r2SCAN+U+rVV10 run on Ba3Ni6V2O8(AsO4)4 [P1] finished: bulk modulus K = 78 GPa